polar orthorhombic (Pca2_1) Hf0.5Zr0.5O2, La on 3.12% of cation sites, Sc on 3.12% of cation sites, compensating O vacancies on 1.56% of O sites, stress-free, one Hf15Zr15LaScO63 SQS, homogeneous ferroelectric reversal, oxygen shifting across the cation planes via the Pbcm phase by DFT-PBEsol (remark: the same calculation in r2SCAN+rVV10 missed its lab check; real films switch at far lower fields) -> intrinsic E_c from the steepest slope of the path (forward) 16.5 MV/cm, backward intrinsic coercive field (maximum-slope estimate from the switching path) 16.9 MV/cm
amorphous In-Ga-Zn oxide (In:Ga:Zn = 4:2:3), Zn atom (with a share of the trapped electrons; neighbours O at 1.92, 2.01 and 2.09 Å; nearest metal In at 2.65 Å; 4.87 Å from the defect) at interstitial H (charge -1; as a hydroxyl; nearest metals In at 2.6 Å, In at 2.8 Å, Zn at 2.8 Å, In at 2.9 Å and Zn at 3.0 Å) by LAK ΔSCF on r²SCAN geometries (remark: not checked against measurements; a learned potential made the glass; it may ionize in a larger cell; metals trap two of the electrons, and in HSE06 such forms are almost never as stable as charge +1; without the cell's charged background, about 0.2 eV higher per unit of positive charge) -> Zn 2p BE shift vs. mean Zn BE of the defect-free film -0.23 eV
InGaZnO4 (indium gallium zinc oxide) in P2/m, no. 10, Ga interstitial, cation-ordered structure, lowest-energy configuration for each charge state by DD-r²SCAN (remark: the same atoms are lower as another defect; not checked against measurements) -> lowest eigenvalue of the elastic dipole tensor in charge state +3, with the Fermi level at the VBM (positive for lattice expansion) 7.6 eV, intermediate principal double-force moment of the defect (elastic dipole, positive = expansive), charge +3, Fermi level at the top of the valence band 15.8 eV, largest principal elastic dipole component, q = +3, Fermi level referenced to and set at the VBM (positive sign for lattice dilation) 40.8 eV
methylated amorphous SiO2 with 2.8 × 10¹⁴ Si-CH3/cm² and 1.4 × 10¹⁴ OH/cm² (SiOCH model), reaction O-H* + Ru(EtCp)2 → O-Ru(EtCp)* + EtCpH (Ru(EtCp)2 = bis(ethylcyclopentadienyl)ruthenium) at a full inhibitor layer of (dimethylamino)dimethyl(3,3,3-trifluoropropyl)silane (bound by SiMe2(C2H4CF3)(NMe2) + H* → SiC5H10F3* + C2H7N; 0.7 per nm²), supercell area 1.45 nm², p_gas = 10 Pa by transition-state theory on HSE06-D3(BJ)//r²SCAN+rVV10 (remark: not checked against measurements; includes a rearrangement of the surface; one patch of a glass that a learned potential made; the slab may have a lower form; with estimated vibrations) -> Arrhenius activation energy of the gaseous product's desorption step, 250 °C 1.20 eV, log10 k in s⁻¹ for the product desorption step at 250 °C 7.7
amorphous HfO2 with 6.7 OH per nm², reaction OH* + PhSH → SPh* + H2O (PhSH = benzenethiol), 1.19 nm² cell by HSE06-D3(BJ)//r²SCAN+rVV10 (remark: r2SCAN+rVV10 missed its lab check on barriers; an approximate top, which may be no true saddle; one patch of a glass that a learned potential made) -> activation barrier relative to the adsorbed state 0.09 eV, transition-state energy referenced to the reactants at infinite separation -1.17 eV
Si(111) with every top Si atom bearing a single H, etch step (*Si)SiCl3 + Cl(g) → *Si• + SiCl4(g) (Cl• breaking the last Si-Si back bond; once the site has reacted with 2 HCl), 1.15 nm^2 surface supercell by RPBE//r²SCAN+rVV10 (remark: not checked against measurements; without the halogen atom's spin-orbit coupling) -> adsorption energy of the reactant in the initial state, negative when bound -0.22 eV, reaction energy ΔE = E(separated products) − E(separated reactants) -3.48 eV
clean NiAl(110) surface, Si atom (bonded to F and 3 C) of intact adsorbed SiMe3F, surface concentration Γ = 1.08 nm⁻² by PBEsol ΔSCF on r²SCAN+rVV10 geometries (remark: its lab check passed, but had no case like this; the hole is probably overscreened in this small cell) -> Si 2p3/2 BE (vs. E_F, one-point calibration to experiment) 102.05 eV
amorphous hydrogenated silicon-rich nitride (SiN:H) with 13 atomic percent hydrogen (simulation cell Si52N56H16), reaction Si-N + H2 → Si-H + H-N of one molecule with one Si-N bond, averaged over 3 representative bonds by rev-vdW-DF2 on r²SCAN+rVV10 geometries (remark: the same calculation in r2SCAN+rVV10 missed its lab check on reaction energies; the glass is a bond-switching model; at some sites the attacked bond doesn't fully break) -> product-state energy with the free molecule plus empty glass as the zero of energy (negative = more stable) 1.12 eV
bare Ru(0001), reaction Hf(OtBu)4 → Hf(OtBu)3* + OtBu* (Hf(OtBu)4 = tetrakis(tert-butoxo)hafnium) at a full inhibitor layer of pyridine (bound by pyridine → pyridine*; 2.5 per nm²), 1.57 nm² cell by rev-vdW-DF2//r²SCAN+rVV10 (remark: not checked against measurements; the inhibitors move aside, over an unknown barrier) -> transition-state energy referenced to the reactants at infinite separation 1.32 eV, activation barrier relative to the adsorbed state 2.29 eV, transition-state destabilization by the inhibitor (positive if raised), inhibited minus uninhibited surface at their respective best sites 2.98 eV, ΔE, separated reactants → adsorbed products 0.54 eV
amorphous multicomponent oxide with In, Ga and Zn cations in a mole ratio of 1:3:6, Zn atom (bonded to 4 O; 3.99 Å from the defect) at interstitial H (charge -1; as a hydroxyl; nearest metals Zn at 2.5 Å, Ga at 2.5 Å, In at 2.6 Å, Zn at 2.6 Å and Zn at 2.9 Å) by LAK on r²SCAN geometries (remark: such values missed their lab check; a learned potential made the glass; metals trap two of the electrons, and in HSE06 such forms are almost never as stable as charge +1; includes a lasting rearrangement of the glass) -> ⁶⁷Zn quadrupolar coupling constant C_Q -11.3 MHz
dissociation of SiOCl into SiO and Cl in the gas phase by r²SCAN-D4//ωB97X-D3(BJ) (remark: not checked against measurements) -> bond dissociation energy at 0 K 2.23 eV
chlorine substituting for oxygen in amorphous indium gallium zinc oxide (In:Ga:Zn = 10:1:1), mean across sites by DFT-r2SCAN (remark: a learned potential made the glass; not checked against measurements; some sites trap no further electrons; some of its traps are shallow in r2SCAN, and may ionise in a larger cell) -> (1−/1+) thermodynamic transition level below the conduction band edge -1.00 eV
In_3 cluster on the clean TiN(100) surface, most stable configuration found, no reaction with the surface by r²SCAN+rVV10 (remark: this method missed its lab check) -> energy per atom to break the cluster up completely into isolated adatoms on the surface 0.48 eV, energy to remove one atom from the cluster as an isolated adatom 0.62 eV, cluster binding energy per atom with respect to atoms in vacuum (> 0 if bound) 2.40 eV
clean GaN(0001)-(2×2) surface with Ga adatoms, reaction N2H4(g) → NH2* + NH2* (dissociative adsorption; NH2 goes to the Ga rest atom and NH2 to the Ga adatom) at an adatom and the nearest rest atom (bare Ga and bare Ga), periodic surface cell, 1.05 nm² by r²SCAN+rVV10 (remark: not checked against measurements) -> ΔE_ads before reaction (negative if bound) -1.91 eV, E(product) − E(separated reactants) -3.93 eV
the gas-phase dissociative ionization e⁻ + YH2(OH) → YH(OH)⁺ + H + 2 e⁻ by PBE0-D3(BJ)//ωB97X-D3(BJ) (remark: not checked against measurements) -> 0 K thermochemical threshold energy 8.72 eV
amorphous In-Zn oxide (In:Zn = 1:3), In atom (neighbours O at 2.16, 2.18, 2.19, 2.20, 2.24 and 2.45 Å; nearest metal Zn at 2.96 Å; 4.02 Å from the defect) at an O vacancy (charge +1; the missing O was bonded to 1 In and 3 Zn; nearest metals Zn at 1.6 Å, In at 2.1 Å, Zn at 2.1 Å, Zn at 2.5 Å and Zn at 3.1 Å) by LAK on r²SCAN geometries (remark: a learned potential made the glass; it may ionize in a larger cell; this form is never the stable one in HSE06) -> atomic s spin population ρ_s in the PAW sphere 0.003 electrons, p-orbital spin population in the atom's PAW sphere 0.000 electrons, spin-up minus spin-down d occupation in the atom's PAW sphere 0.000 electrons
wurtzite GaN with La on 16.7% of the cation sites, (0001) film at +2% biaxial strain, one quasi-random Ga40La8N48 cell, single domain by DFT (LDA) (remark: not checked against measurements) -> second-order elastic constant C11 242 GPa, second-order elastic constant C12 107 GPa, second-order elastic constant C13 98 GPa, second-order elastic constant C33 269 GPa, second-order elastic constant C44 70 GPa
Rh(acac)(cod) adsorbed on Rh(111) precovered with 10.2 Si per nm², 1.57 nm² cell, acac: acetylacetonate, cod: 1,5-cyclooctadiene by optB88-vdW//rev-vdW-DF2 (remark: the same calculation in rev-vdW-DF2 missed its lab check on clean surfaces; a bond is so stretched that an adsorbate may be little more than its pieces; an adsorbed state may be short-lived) -> binding energy to the surface (negative if bound) -3.80 eV
the gas-phase reaction [In(OiPr)]2 → 2 In(OiPr) by ωB97M(2)//PBE0-D3(BJ) (remark: not checked against measurements) -> ΔH_298K of dissociation 158.1 kJ/mol
Mo in Im-3m, no. 229, freestanding 0.67-nm-thick (110)-oriented thin film, thickness: 3 atomic layers, top-side adsorbate: ordered H at 7.1 atoms/nm², temperature: 300 K, transport direction: [1-1-1] by RPBE on rescaled r²SCAN geometries (remark: not checked against measurements) -> width-normalised ballistic conductance for a chemical potential shift of -0.2 eV 11.3 G₀/nm, width-normalised ballistic conductance for a chemical potential shift of -0.1 eV 11.1 G₀/nm, width-normalised ballistic conductance for a chemical potential shift of +0.1 eV 12.3 G₀/nm, width-normalised ballistic conductance for a chemical potential shift of +0.2 eV 12.7 G₀/nm
surface reaction MoO2Br2(ads) + SiH3(ads) → MoO2Br(ads) + SiH3Br(ads) on Si-terminated Mo3Si(110) by harmonic transition-state theory on r²SCAN+rVV10//rev-vdW-DF2 (remark: the same calculation in rev-vdW-DF2 missed its lab check on barriers; close to its periodic image, so may depend on the cell's size; a lower path, on which other bonds change too, may exist) -> lg(k_f/s⁻¹) at 200 °C, site-normalised, unit coverages 3.2, lg(k_f/s⁻¹) at 300 °C, site-normalised, unit coverages 4.9, lg(k_f/s⁻¹) at 400 °C, site-normalised, unit coverages 6.0, log10 of the backward rate constant in site⁻¹ s⁻¹ at 300 °C and unit coverages 6.0
Al0.75Sc0.25N (wurtzite), O content 6.25% of anion sites, compensating cation vacancies 2.08% of cation sites, (0001) growth plane, -3% biaxial strain, disorder represented by a single quasi-random Al35Sc12N45O3 supercell by DFT-PBEsol (remark: the same calculation in r2SCAN+rVV10 missed its lab check) -> high-frequency relative permittivity ε_∞ perpendicular to c 5.04, high-frequency dielectric constant parallel to the c axis 5.23
reaction RhCl(CO)2* + Si* → Rh(CO)2* + SiCl* on Si-terminated MnP-type RhSi(011) (axes b < a < c) by harmonic transition-state theory on RPBE//rev-vdW-DF2 -> lg(k_f/s⁻¹) at 200 °C, site-normalised, unit coverages 8.2, lg(k_f/s⁻¹) at 300 °C, site-normalised, unit coverages 9.2, lg(k_f/s⁻¹) at 400 °C, site-normalised, unit coverages 9.9, log10 of the backward rate constant in site⁻¹ s⁻¹ at 300 °C and unit coverages 2.3
addition reaction MoOCl4 + H2 → MoH(OH)Cl4 in the gas phase by ωB97M-V//ωB97X-D3(BJ) (remark: not checked against measurements) -> ΔH‡ (298 K, singlet path, vs. separated reactants) 214.3 kJ/mol
zb-AlN:Mg,Ti with Mg on 16.7% and Ti on 16.7% of cation sites, σ = 0, single SQS configuration, Al32Mg8Ti8N48 by r²SCAN+rVV10 -> CN_eff(N) 3.9, average bond distance of N to its bonded neighbors 1.918 Å
3C-CSi in F-43m, no. 216, interstitial Li atom, charge state +1, free-carrier scattering neglected, defect concentration 1 × 10²⁰ cm⁻³ by HSE06 (partly with r²SCAN force constants) + T-matrix and Boltzmann transport (remark: the same calculation in r2SCAN missed its lab check on dopants that give free carriers; the defect's scattering is probably a little low; may not be converged in the phonon mesh) -> k_L (T = 200 K) 711 W/mK, k_L (T = 400 K) 295 W/mK, k_L (T = 600 K) 190 W/mK
β-N4Si3 in P63/m, no. 176, nitrogen–silicon divacancy (v_N–v_Si), N sublattice position coordinated by 3 Si atoms, mean separation 1.73 Å, total spin magnetization 1 μB (charge state 0), 0 μB (charge state -1), metastable state of the -1 defect by DD-r²SCAN (remark: such barriers missed their lab check, and real ones can be far lower) -> Marcus hole-capture barrier, q = -1 0.49 eV
cyclo[CH(O)CHCHCHCH]_ad + O_ad → cyclo[CCHCH(O)CHCH]_ad + OH_ad on the (211) surface of Ir by RPBE//rev-vdW-DF2 (remark: not checked against measurements) -> ΔE of reaction with adsorbates at infinite separation 0.78 eV
a shorted capacitor of tetragonal (P4mm) PbTiO3 (001) between Pt(001) electrodes, 17 cation planes thick, ending in TiO2, fcc Pt strained to fit the film, abrupt single-domain model, with Hf in place of all the outermost cations at its top interface, polarized away from the top interface by RPBE on r²SCAN+rVV10 geometries (remark: not checked against measurements) -> n-type Schottky barrier shift at the top interface with respect to the stoichiometric case -0.21 eV
reaction of gaseous MoF6 with 7/2 SiH3N(CH3)2(g) to give solid MoSi2, 3/2 SiF4(g), 7/2 HN(CH3)2(g) and 7/2 H2(g) by ωB97M-V with measured sublimation enthalpies and rev-vdW-DF2's formation energy of the solid (remark: this method missed its lab check) -> enthalpy of reaction at 298 K -9.19 eV
InP in F-43m, in shear on (001) along [100], other stresses relaxed by DFT-PBEsol (remark: the same calculation in r2SCAN missed its lab check) -> ideal shear strength (ISS) taken as the first peak in true stress 9.42 GPa
Os in P63/mmc, no. 194, I_2 stacking fault on (0001) by DFT-r2SCAN (remark: not checked against measurements) -> fault energy per unit area 810 mJ/m², unrelaxed fault energy 940 mJ/m²